First-principles data

HfTiN [P3m1] by DFT-HSE06 → density of states within about 0.4 eV of the Fermi level 0.527 states/eV per atom
niobium nitride (NbN) [P-62m], neutral N self-interstitial, 36 atoms/cell by r²SCAN+SOC → density of states within about 0.4 eV of the Fermi level 0.098 states/eV per atom
CuSc3Mg2 [P4/mmm] by DFT-HSE06 → density of states within about 0.4 eV of the Fermi level 0.560 states/eV per atom
Hf2PdAl3 [P63/mmc], Si substituting for Al, 1 in 18 by rMS-RPBEl → density of states within about 0.4 eV of the Fermi level 0.760 states/eV per atom